GaAl3O6 in R3, +3.6% shear strain between [11-20] and [0001]; GGA-PBE (remark: doubtful); hole conductivity effective mass (directional harmonic mean) 1.773 m₀
MgPb2TeO6 in Fm-3m, +1.5% biaxial strain in the (001) plane; GGA-PBEsol (remark: doubtful); hole conductivity effective mass (directional harmonic mean) 1.479 m₀